Computed values

Formula & System & Functional & Remark & H − H(separated reactants) at 298 K [kJ/mol] \\
\hline
the reactant complex of the gas-phase oxidative addition IrCl(CO)2 + H2O → IrH(OH)Cl(CO)2 & singlet & PW6B95-D3(BJ)//ωB97X-D3(BJ) & not checked against measurements & -101.5 \\
reactant complex of the gas-phase abstraction Ru(C2H5)Cp(CO)2 + CH3 → Ru(CH3CH)Cp(CO)2 + CH4 & total electron spin 1/2 & r2SCAN-D4//ωB97X-D3(BJ) & not checked against measurements & -2.4 \\
the reactant complex of the gas-phase protolysis Al(CH3)2Cl + HCl → Al(CH3)Cl2 + CH4 & singlet & PBE0-D3(BJ)//ωB97X-D3(BJ) & not checked against measurements & -28.9 \\
intermediate of the gas-phase ligand exchange Nb((CH3)3CN)(N(CH3)2)3 + BH3 → NbH((CH3)3CN)(N(CH3)2)2 + BH2N(CH3)2 & singlet state, old and new bonds both present & r2SCAN-D4//ωB97X-D3(BJ) & not checked against measurements & -198.0 \\
product complex of the gas-phase oxygen transfer CrO2Cl2 + CO → CrOCl2 + CO2 & spin singlet & ωB97M-V//ωB97X-D3(BJ) & not checked against measurements; spin-contaminated & -200.4 \\
the product complex of the gas-phase reaction Si(CH3)2(N(CH3)2)2 + HOSiH2OSiH2OH → Si(CH3)2(N(CH3)2)(OSiH2OSiH2OH) + HN(CH3)2 & singlet; path: proton relay through the neighboring OH; second reactant: a molecular model of a pair of neighbouring silanols; surface modeled: silica & PBE0-D3(BJ)//ωB97X-D3(BJ) & not checked against measurements & -123.3 \\
the product complex of the gas-phase ligand exchange Ni(CH2CHCH2)Cp + SiH2Cl2 → NiCpCl + SiH2ClCH2CHCH2 & singlet & r2SCAN-D4//ωB97X-D3(BJ) & not checked against measurements & -19.6 \\
pre-reaction complex for the gas-phase abstraction reaction MoO₂Cl₂ + SiCl₃ → MoO₂Cl + SiCl₄ & total electron spin 1/2 & PBE0-D3(BJ)//ωB97X-D3(BJ) & not checked against measurements & -12.3 \\